| formula | space group | case | functional | remark | net spin moment [μB per atom] | lab value |
|---|---|---|---|---|---|---|
| Ir1 Ru3 | Cmmm, no. 65 | at 4 GPa | LAK | - | 0.9 | - |
| hcp nickel | P6_3/mmc, no. 194 | +0.8% uniaxial strain along [1-100] | LDA | - | 0.6 | unstrained Ni (Fm-3m): saturation moment per atom = 0.6 μB (bulk) |
| hcp cobalt | P6_3/mmc, no. 194 | +2% biaxial strain in the (0001) plane | PBE | - | 1.6 | unstrained Co (hexagonal, P63/mmc): saturation moment per atom = 1.715 μB (near 0 K) |
| Ag1 Co1 Mn1 Sn1 | F-43m, no. 216 | +0.8% uniaxial strain along [111] | PBEsol | - | 1.1 | - |
| Al1 Co1 Cu1 Ir1 | I-4m2, no. 119 | - | WC | - | 0.4 | - |
| Cr1 Cu2 F4 O1 | Cmcm, no. 63 | - | r2SCAN | - | 0.2 | - |
| cubic SrVO3 | - | spins ferromagnetic | r2SCAN | doubtful | 0.2 | - |
| C2 Li1 O6 V1 | R-3, no. 148 | - | PBE+U | - | 0.2 | - |
| Ga1 Ni2 O6 Os1 | P2_1/c, no. 14 | - | PBE+U | - | 0.0 | - |
| Ba5 Mn5 O14 | P-3m1, no. 164 | - | r2SCAN | - | 0.7 | - |
| S4 V1 W1 | P-6m2, no. 187 | - | PBE+D3(BJ) | - | 0.1 | - |
| half-Heusler NiMnSb | F-43m, no. 216 | - | AM05 | - | 1.3 | saturation moment per atom = 1.33 μB (C1_b half-Heusler) |